We ran HSE06 with spin-orbit coupling where it matters, averaged at 300 K on Tl2O (P-3m1) and found that its average effective mass of holes with the HSE06 hybrid functional is 0.25 mₑ.